Computed values

With r2SCAN+rVV10, we obtain for Rb2Li2PuTe4 (space group C2/m) a hole eff. mass (2° from a) of 0.93 m₀, a m_h* (∥ b) of 5.2 m₀ and a hole effective mass at 2 degrees from the direction perpendicular to the ab plane of 20 m₀.
With r2SCAN+rVV10, we obtain for KBiP2S7 (space group P21/c) a principal component of the electric field gradient at the potassium site of 0.52 ×10²¹ V/m², an EFG asymmetry parameter η at the K site of 0.24, a K quadrupolar coupling magnitude of 0.757 MHz, a highest nuclear quadrupole resonance frequency of potassium of 0.382 MHz, a principal component of the electric field gradient at the bismuth site of -10.4 ×10²¹ V/m² and an EFG asymmetry parameter η at the Bi site of 0.63.
Calculations on La2Rh3GaSi4 (space group P-4m2) with r2SCAN meta-GGA yield an ω_p of 4.20 eV, a Fermi velocity v_F (rms) of 4.88 ×10⁵ m/s, a product of resistivity and mean free path of 14.2 ×10⁻¹⁶ Ω m², a lowest Drude plasma frequency of 2.52 eV, a maximum Drude plasma frequency of 4.83 eV and a ρλ along the most favorable axis of 11.2 ×10⁻¹⁶ Ω m².
Calculations on KTl2USe4 (space group P2/m) with r2SCAN+rVV10 yield a ΔE_hull of 45 meV per atom, a cohesive energy of 3.85 eV per atom, a crystal density of 6.79 g/cm^3 and a formation energy per atom including spin-orbit coupling of -1.020 eV per atom.